We ran r²SCAN+rVV10 with HSE06 band edges on the La2O3(110) [Ia-3]/Sb2Se3(100) [Pnma] heterojunction and found that its valence offset (film less substrate) is -1.60 eV and its conduction offset (film less substrate) is 1.97 eV.